Calculated properties

stannite-type Cu2CoSiS4, (001) biaxial strain, ε∥ = +1.6%, ε⊥ = 0 by r2SCAN => largest on-site spin moment 2.384 Bohr magnetons, strain energy 4.817 meV atom⁻¹, average in-plane normal stress (+ tensile, − compressive) 2.939 GPa